amorphous In-Ga-Zn oxide (In:Ga:Zn = 1:1:4), O atom (bonded to 2 In and 2 Zn; 2.75 Å from the defect) at an O vacancy holding one H (charge -1; as H on metal; the missing O was bonded to 1 Ga and 2 Zn; nearest metals Zn at 1.4 Å, Ga at 1.8 Å, Zn at 2.0 Å, Zn at 3.4 Å and In at 3.6 Å)
functional: LAK on r2SCAN geometries
remark: such values missed their lab check; a learned potential made the glass; it may ionize in a larger cell; metals trap two of the electrons, and in HSE06 such forms are almost never as stable as charge +1
¹⁷O C_Q: 1.12 MHz

amorphous Ga-Zn oxide (Ga:Zn = 1:2), O atom (bonded to 2 Ga and 1 Zn; to 1 Ga and 2 Zn without the defect; 2.75 Å from the defect) at an O vacancy holding one H (charge +1; as H on metal; the missing O was bonded to 2 Ga and 1 Zn; nearest metals Zn at 1.9 Å, Ga at 2.0 Å, Ga at 2.4 Å, Zn at 3.2 Å and Ga at 3.3 Å)
functional: HSE06 on r2SCAN geometries
remark: such values missed their lab check; a learned potential made the glass
¹⁷O C_Q: -3.42 MHz

amorphous In-Ga-Zn oxide (In:Ga:Zn = 2:3:1), O atom (bonded to 1 In, 2 Ga and 1 Zn; 2.75 Å from the defect) at an O vacancy holding one H (charge -1; as H on metal; the missing O was bonded to 2 In, 1 Ga and 1 Zn; nearest metals In at 2.1 Å, Zn at 2.1 Å, Ga at 2.3 Å, In at 2.9 Å and Ga at 3.4 Å)
functional: LAK on r2SCAN geometries
remark: such values missed their lab check; a learned potential made the glass; it may ionize in a larger cell; metals trap two of the electrons, and in HSE06 such forms are almost never as stable as charge +1
¹⁷O C_Q: 1.38 MHz

amorphous In-Ga-O with In:Ga = 1:1, O atom (bonded to 2 In and 1 Ga; 2.53 Å from the defect) at interstitial H (charge -1; as H on metal; nearest metals In at 1.7 Å, Ga at 2.7 Å, In at 2.8 Å, Ga at 2.8 Å and Ga at 3.4 Å)
functional: r²SCAN
remark: such values missed their lab check; a learned potential made the glass; usually not the lowest form at this charge
¹⁷O C_Q: 5.25 MHz
electric-field-gradient (EFG) asymmetry η: 0.80

amorphous In-Zn-O with In:Zn = 1:1, O atom (bonded to 1 In and 2 Zn at 1.93 to 2.07 Å), melt-quench model no. 7, without defects
functional: r2SCAN with semicore states
remark: such values missed their lab check; a learned potential made the glass
¹⁷O C_Q: 5.25 MHz

a-In–Ga–Zn–O with cation ratio In:Ga:Zn = 1:3:6, O atom (bonded to 1 In, 1 Ga and 2 Zn; 3.72 Å from the defect) at interstitial H (charge -1; as a hydroxyl; nearest metals Zn at 2.3 Å, Zn at 2.5 Å, Ga at 2.6 Å, Ga at 2.6 Å and Zn at 2.7 Å)
functional: LAK on r2SCAN geometries
remark: such values missed their lab check; a learned potential made the glass; it may ionize in a larger cell; metals trap two of the electrons, and in HSE06 such forms are almost never as stable as charge +1
¹⁷O C_Q: 2.27 MHz

amorphous Ga-Zn oxide (Ga:Zn = 1:1), O atom (bonded to 2 Ga and 2 Zn; 3.82 Å from the defect) at interstitial H (charge -1; as a hydroxyl; nearest metals Zn at 2.2 Å, Zn at 2.5 Å, Ga at 2.7 Å, Ga at 2.8 Å and Ga at 3.0 Å)
functional: r²SCAN
remark: such values missed their lab check; a learned potential made the glass; metals trap two of the electrons
¹⁷O C_Q: 3.44 MHz
electric-field-gradient (EFG) asymmetry η: 0.61

amorphous In-Ga-Zn oxide (In:Ga:Zn = 1:1:2), O atom (bonded to 1 In, 1 Ga and 2 Zn; 3.08 Å from the defect) at an O vacancy holding two H (charge 0; as two H on metals; the missing O was bonded to 2 In and 2 Zn; nearest metals Zn at 1.8 Å, In at 2.2 Å, In at 2.4 Å, Zn at 2.6 Å and Ga at 3.3 Å)
functional: r²SCAN
remark: such values missed their lab check; a learned potential made the glass
¹⁷O C_Q: -1.66 MHz
electric-field-gradient (EFG) asymmetry η: 0.56

amorphous In-Ga oxide (In:Ga = 3:1), O atom (bonded to 3 In and 1 Ga at 1.89 to 2.37 Å), defect-free, quenched sample 7
functional: r2SCAN with semicore states
remark: such values missed their lab check; a learned potential made the glass
¹⁷O C_Q: 4.07 MHz

amorphous In-Ga-Zn oxide (In:Ga:Zn = 1:2:1), O atom (bonded to 2 In, 1 Ga and 1 Zn; 2.66 Å from the defect) at an O vacancy (charge +2; the missing O was bonded to 1 In and 2 Zn; nearest metals Zn at 2.0 Å, In at 2.0 Å, Zn at 2.1 Å, Ga at 3.5 Å and In at 3.7 Å)
functional: r²SCAN
remark: such values missed their lab check; a learned potential made the glass; includes a lasting rearrangement of the glass
¹⁷O C_Q: 2.36 MHz
electric-field-gradient (EFG) asymmetry η: 0.60

amorphous In-Ga-O with In:Ga = 1:5, O atom (bonded to 1 In and 2 Ga; 2.18 Å from the defect) at an O vacancy (charge 0; the missing O was bonded to 4 Ga; nearest metals Ga at 1.9 Å, Ga at 1.9 Å, Ga at 2.4 Å, Ga at 2.8 Å and Ga at 3.1 Å)
functional: r²SCAN
remark: such values missed their lab check; a learned potential made the glass; includes a lasting rearrangement of the glass; the sign means little, as η is near 1
¹⁷O C_Q: 3.74 MHz
electric-field-gradient (EFG) asymmetry η: 0.94

amorphous In-Zn-O with In:Zn = 5:1, O atom (bonded to 3 In and 1 Zn; 2.79 Å from the defect) at interstitial H (charge -1; as a hydroxyl; nearest metals Zn at 2.5 Å, In at 2.7 Å, In at 2.9 Å, In at 2.9 Å and In at 3.1 Å)
functional: LAK on r2SCAN geometries
remark: such values missed their lab check; a learned potential made the glass; it may ionize in a larger cell; metals trap two of the electrons, and in HSE06 such forms are almost never as stable as charge +1; includes a lasting rearrangement of the glass
¹⁷O C_Q: 2.92 MHz

a-In–Ga–Zn–O with cation ratio In:Ga:Zn = 4:1:1, O atom (bonded to 2 In and 2 Zn; 3.84 Å from the defect) at an O vacancy with one H 2.5 Å away (charge -1; as H on metal; the missing O was bonded to 4 In; the metals nearest to the vacant site are In at 1.9 Å, In at 2.0 Å, In at 2.0 Å, In at 2.4 Å and In at 3.7 Å)
functional: HSE06 on r2SCAN geometries
remark: such values missed their lab check; a learned potential made the glass; the structure isn't a minimum in HSE06; it may ionize in a larger cell; metals trap two of the electrons, and in HSE06 such forms are almost never as stable as charge +1; includes a lasting rearrangement of the glass
¹⁷O C_Q: 2.22 MHz

a-In–Ga–Zn–O with cation ratio In:Ga:Zn = 3:1:1, O atom (bonded to 2 In and 2 Zn at 1.98 to 2.18 Å), melt-quench model no. 8, without defects
functional: LAK on r2SCAN geometries
remark: such values missed their lab check; a learned potential made the glass
¹⁷O C_Q: 1.64 MHz

Ga₂O₃ in the amorphous state, O atom (bonded to 3 Ga; 3.81 Å from the defect) at an O vacancy (charge +2; the missing O was bonded to 2 Ga; nearest metals Ga at 2.5 Å, Ga at 2.9 Å, Ga at 3.2 Å, Ga at 3.4 Å and Ga at 3.6 Å)
functional: r²SCAN
remark: such values missed their lab check; a learned potential made the glass; includes a lasting rearrangement of the glass
¹⁷O C_Q: 6.13 MHz
electric-field-gradient (EFG) asymmetry η: 0.18

amorphous In-Zn-O with In:Zn = 1:5, O atom (bonded to 4 Zn; 3.28 Å from the defect) at interstitial H (charge -1; as H on metal; nearest metals Zn at 1.7 Å, In at 1.9 Å, Zn at 2.7 Å, Zn at 2.8 Å and Zn at 3.0 Å)
functional: r²SCAN
remark: such values missed their lab check; a learned potential made the glass; usually not the lowest form at this charge; includes a lasting rearrangement of the glass
¹⁷O C_Q: -2.23 MHz
electric-field-gradient (EFG) asymmetry η: 0.57

amorphous Ga-Zn oxide (Ga:Zn = 2:1), O atom (bonded to 3 Ga; 2.63 Å from the defect) at an O vacancy (charge +2; the missing O was bonded to 2 Ga and 1 Zn; nearest metals Ga at 2.0 Å, Ga at 2.4 Å, Zn at 2.9 Å, Ga at 3.0 Å and Zn at 3.7 Å)
functional: r²SCAN
remark: such values missed their lab check; a learned potential made the glass; includes a lasting rearrangement of the glass
¹⁷O C_Q: 5.97 MHz
electric-field-gradient (EFG) asymmetry η: 0.83

amorphous In-Ga-O with In:Ga = 2:1, O atom (bonded to 1 In and 2 Ga; 2.59 Å from the defect) at an O vacancy with one H 2.8 Å away (charge -1; as H on metal; the missing O was bonded to 2 In and 2 Ga; the metals nearest to the vacant site are In at 1.8 Å, Ga at 1.9 Å, In at 2.2 Å, Ga at 2.5 Å and Ga at 3.6 Å)
functional: r²SCAN
remark: such values missed their lab check; a learned potential made the glass; metals trap two of the electrons, and in HSE06 such forms are almost never as stable as charge +1; includes a lasting rearrangement of the glass
¹⁷O C_Q: 4.56 MHz
electric-field-gradient (EFG) asymmetry η: 0.33

amorphous In-Ga-Zn oxide (In:Ga:Zn = 1:4:1), O atom (bonded to 2 In, 1 Ga and 1 Zn at 1.96 to 2.17 Å), defect-free, quenched sample 4
functional: r2SCAN with semicore states
remark: such values missed their lab check; a learned potential made the glass
¹⁷O C_Q: -1.27 MHz

amorphous Ga-Zn-O with Ga:Zn = 1:5, O atom (bonded to 1 Ga and 2 Zn; 3.63 Å from the defect) at interstitial H (charge -1; as a hydroxyl; nearest metals Zn at 2.3 Å, Zn at 2.3 Å, Ga at 2.4 Å, Zn at 2.4 Å and Zn at 2.6 Å)
functional: r²SCAN
remark: such values missed their lab check; a learned potential made the glass; it may ionize in a larger cell; metals trap two of the electrons, and in HSE06 such forms are almost never as stable as charge +1
¹⁷O C_Q: 4.25 MHz
electric-field-gradient (EFG) asymmetry η: 0.79

a-In–Ga–Zn–O with cation ratio In:Ga:Zn = 5:1:3, O atom (bonded to 4 In; 2.62 Å from the defect) at an O vacancy (charge +2; the missing O was bonded to 3 In and 1 Zn; nearest metals Zn at 2.2 Å, In at 2.4 Å, In at 2.5 Å, In at 2.6 Å and In at 3.0 Å)
functional: HSE06 on r2SCAN geometries
remark: such values missed their lab check; a learned potential made the glass
¹⁷O C_Q: 3.31 MHz

In₂O₃ in the amorphous state, O atom (bonded to 3 In; to 4 In without the defect; 3.34 Å from the defect) at an O vacancy with one H 2.6 Å away (charge -1; as H on metal; the missing O was bonded to 4 In; the metals nearest to the vacant site are In at 1.8 Å, In at 2.1 Å, In at 2.3 Å, In at 3.0 Å and In at 3.9 Å)
functional: LAK on r2SCAN geometries
remark: such values missed their lab check; a learned potential made the glass; it may ionize in a larger cell; metals trap two of the electrons, and in HSE06 such forms are almost never as stable as charge +1
¹⁷O C_Q: -1.92 MHz

amorphous In-Zn-O with In:Zn = 2:1, O atom (bonded to 2 In and 2 Zn; 3.53 Å from the defect) at interstitial H (charge -1; as a hydroxyl; nearest metals In at 2.2 Å, In at 2.5 Å, Zn at 2.5 Å, In at 2.9 Å and Zn at 3.2 Å)
functional: r²SCAN
remark: such values missed their lab check; a learned potential made the glass; it may ionize in a larger cell; metals trap two of the electrons, and in HSE06 such forms are almost never as stable as charge +1
¹⁷O C_Q: 3.58 MHz
electric-field-gradient (EFG) asymmetry η: 0.43

amorphous In-Ga oxide (In:Ga = 1:2), O atom (bonded to 3 Ga; to 1 In and 2 Ga without the defect; 2.97 Å from the defect) at an O vacancy holding one H (charge +1; as H on metal; the missing O was bonded to 3 Ga; nearest metals Ga at 1.7 Å, Ga at 1.9 Å, Ga at 2.2 Å, In at 3.2 Å and Ga at 3.7 Å)
functional: HSE06 on r2SCAN geometries
remark: such values missed their lab check; a learned potential made the glass; includes a lasting rearrangement of the glass
¹⁷O C_Q: 4.79 MHz

a-In–Ga–Zn–O with cation ratio In:Ga:Zn = 5:1:6, O atom (bonded to 4 Zn; 3.14 Å from the defect) at an O vacancy (charge +2; the missing O was bonded to 2 In and 2 Zn; nearest metals In at 2.2 Å, Zn at 2.5 Å, Zn at 2.5 Å, Zn at 2.9 Å and Zn at 3.2 Å)
functional: r²SCAN
remark: such values missed their lab check; a learned potential made the glass; includes a lasting rearrangement of the glass
¹⁷O C_Q: 2.01 MHz
electric-field-gradient (EFG) asymmetry η: 0.44

amorphous In-Ga-Zn oxide (In:Ga:Zn = 10:1:1), O atom (bonded to 4 In at 2.15 to 2.33 Å), defect-free, quenched sample 6
functional: r2SCAN with semicore states
remark: such values missed their lab check; a learned potential made the glass
¹⁷O C_Q: -1.57 MHz

a-In–Ga–Zn–O with cation ratio In:Ga:Zn = 2:1:3, O atom (bonded to 3 In and 1 Zn; 3.17 Å from the defect) at an O vacancy holding two H (charge +2; as one H on metal and a hydroxyl; the missing O was bonded to 2 In and 2 Zn; nearest metals In at 2.1 Å, In at 2.2 Å, Zn at 2.6 Å, Zn at 3.1 Å and Zn at 3.2 Å)
functional: HSE06 on r2SCAN geometries
remark: such values missed their lab check; a learned potential made the glass
¹⁷O C_Q: 2.21 MHz

amorphous Ga-Zn-O with Ga:Zn = 5:1, O atom (bonded to 2 Ga and 1 Zn; 2.93 Å from the defect) (the lower in coupling of 2 such) at an O vacancy with one H 2.4 Å away (charge -1; as H on metal; the missing O was bonded to 3 Ga; the metals nearest to the vacant site are Ga at 1.5 Å, Ga at 1.7 Å, Ga at 2.1 Å, Ga at 3.1 Å and Zn at 3.4 Å)
functional: HSE06 on r2SCAN geometries
remark: such values missed their lab check; a learned potential made the glass; metals trap two of the electrons
¹⁷O C_Q: 4.68 MHz